{"compound": "NbAgRb₂S₄", "space_group": "Fddd", "system": "at 300 K", "method": "r2SCAN+rVV10", "median phonon mean free path for heat conduction [nm]": 4.1, "median speed of heat-carrying phonons [km s⁻¹]": 1.5, "median relaxation time τ of the heat carriers [ps]": 3.3}